DFT results

When MoV₂Te₄ (space group C2/m) is calculated with DFT (PBEsol) (remark: doubtful), the ⟨d_NN⟩ (Mo site, 8-fold coordination) is 2.749 Å.